formula, space group, functional, result
La2MgPd3Ge4, P-4m2, r2SCAN meta-GGA, "ħω_p 4.40 eV; RMS Fermi velocity 6.05 ×10⁵ m/s; electrical resistivity times electron MFP 16.1 ×10⁻¹⁶ Ω m²; ħω_p,min 3.13 eV; ħω_p (max) 4.92 eV; product of bulk resistivity and mean free path (ρ_0λ) along the optimal axis 13.2 ×10⁻¹⁶ Ω m²"
Y4Cu3Ga, R-3m, r2SCAN meta-GGA, "ħω_p 3.62 eV; RMS Fermi velocity 4.18 ×10⁵ m/s; electrical resistivity times electron MFP 16.9 ×10⁻¹⁶ Ω m²; ħω_p,min 3.54 eV; ħω_p (max) 3.79 eV; product of bulk resistivity and mean free path (ρ_0λ) along the optimal axis 15.5 ×10⁻¹⁶ Ω m²"
La3Fe2Al3, C2/m, r2SCAN meta-GGA, "ħω_p 2.24 eV; RMS Fermi velocity 2.82 ×10⁵ m/s; electrical resistivity times electron MFP 30.8 ×10⁻¹⁶ Ω m²; ħω_p,min 2.10 eV; ħω_p (max) 2.42 eV; product of bulk resistivity and mean free path (ρ_0λ) along the optimal axis 26.7 ×10⁻¹⁶ Ω m²"
Au3InSb, Cmcm, r2SCAN meta-GGA, "ħω_p 4.66 eV; RMS Fermi velocity 8.44 ×10⁵ m/s; electrical resistivity times electron MFP 19.9 ×10⁻¹⁶ Ω m²; ħω_p,min 3.37 eV; ħω_p (max) 5.58 eV; product of bulk resistivity and mean free path (ρ_0λ) along the optimal axis 14.7 ×10⁻¹⁶ Ω m²"
Nb2Zn3Al, R-3m, r2SCAN meta-GGA, "ħω_p 3.38 eV; RMS Fermi velocity 3.54 ×10⁵ m/s; electrical resistivity times electron MFP 16.6 ×10⁻¹⁶ Ω m²; ħω_p,min 3.36 eV; ħω_p (max) 3.40 eV; product of bulk resistivity and mean free path (ρ_0λ) along the optimal axis 16.1 ×10⁻¹⁶ Ω m²"
Y3FeSi3, C2/m, r2SCAN meta-GGA, "ħω_p 1.19 eV; RMS Fermi velocity 1.49 ×10⁵ m/s; electrical resistivity times electron MFP 57.1 ×10⁻¹⁶ Ω m²; ħω_p,min 0.99 eV; ħω_p (max) 1.37 eV; product of bulk resistivity and mean free path (ρ_0λ) along the optimal axis 44.6 ×10⁻¹⁶ Ω m²"
FeCoRh, I4mm, r2SCAN meta-GGA, "ħω_p 5.88 eV; RMS Fermi velocity 5.73 ×10⁵ m/s; electrical resistivity times electron MFP 9.91 ×10⁻¹⁶ Ω m²; ħω_p,min 5.86 eV; ħω_p (max) 5.92 eV; product of bulk resistivity and mean free path (ρ_0λ) along the optimal axis 9.09 ×10⁻¹⁶ Ω m²"
BaLaAg2, P2_1/m, r2SCAN meta-GGA, "ħω_p 2.52 eV; RMS Fermi velocity 2.92 ×10⁵ m/s; electrical resistivity times electron MFP 24.5 ×10⁻¹⁶ Ω m²; ħω_p,min 2.28 eV; ħω_p (max) 2.87 eV; product of bulk resistivity and mean free path (ρ_0λ) along the optimal axis 19.6 ×10⁻¹⁶ Ω m²"
HfTiAl6, P4/mmm, r2SCAN meta-GGA, "ħω_p 6.25 eV; RMS Fermi velocity 7.26 ×10⁵ m/s; electrical resistivity times electron MFP 9.73 ×10⁻¹⁶ Ω m²; ħω_p,min 6.23 eV; ħω_p (max) 6.29 eV; product of bulk resistivity and mean free path (ρ_0λ) along the optimal axis 9.73 ×10⁻¹⁶ Ω m²"
CaZn11Ga, C2/m, r2SCAN meta-GGA, "ħω_p 5.73 eV; RMS Fermi velocity 9.89 ×10⁵ m/s; electrical resistivity times electron MFP 15.9 ×10⁻¹⁶ Ω m²; ħω_p,min 4.93 eV; ħω_p (max) 6.98 eV; product of bulk resistivity and mean free path (ρ_0λ) along the optimal axis 11.4 ×10⁻¹⁶ Ω m²"
Hf2Mn2Al, P4/mbm, r2SCAN meta-GGA, "ħω_p 3.85 eV; RMS Fermi velocity 4.02 ×10⁵ m/s; electrical resistivity times electron MFP 14.5 ×10⁻¹⁶ Ω m²; ħω_p,min 3.13 eV; ħω_p (max) 4.99 eV; product of bulk resistivity and mean free path (ρ_0λ) along the optimal axis 9.32 ×10⁻¹⁶ Ω m²"
Pd3InBi2, Cmcm, r2SCAN meta-GGA, "ħω_p 4.58 eV; RMS Fermi velocity 6.02 ×10⁵ m/s; electrical resistivity times electron MFP 16.0 ×10⁻¹⁶ Ω m²; ħω_p,min 4.46 eV; ħω_p (max) 4.74 eV; product of bulk resistivity and mean free path (ρ_0λ) along the optimal axis 15.7 ×10⁻¹⁶ Ω m²"
Y3Co6Al2, Im-3m, r2SCAN meta-GGA, ħω_p 1.90 eV; RMS Fermi velocity 1.63 ×10⁵ m/s; electrical resistivity times electron MFP 29.5 ×10⁻¹⁶ Ω m²; current spin polarisation P 66 %
Tl3InNp2S6, C2/m, r²SCAN+rVV10, "ħω_p 0.25 eV; RMS Fermi velocity 1.88 ×10⁵ m/s; ħω_p,min 0.11 eV; ħω_p (max) 0.30 eV; current spin polarisation P 100 %"
Ca4Mg3, R-3, r2SCAN meta-GGA, "ħω_p 3.57 eV; RMS Fermi velocity 4.22 ×10⁵ m/s; electrical resistivity times electron MFP 17.6 ×10⁻¹⁶ Ω m²; ħω_p,min 3.54 eV; ħω_p (max) 3.63 eV; product of bulk resistivity and mean free path (ρ_0λ) along the optimal axis 17.4 ×10⁻¹⁶ Ω m²"
LiAcMgPt2, I-4m2, r2SCAN meta-GGA, "ħω_p 4.39 eV; RMS Fermi velocity 6.07 ×10⁵ m/s; electrical resistivity times electron MFP 16.5 ×10⁻¹⁶ Ω m²; ħω_p,min 4.01 eV; ħω_p (max) 5.07 eV; product of bulk resistivity and mean free path (ρ_0λ) along the optimal axis 13.0 ×10⁻¹⁶ Ω m²"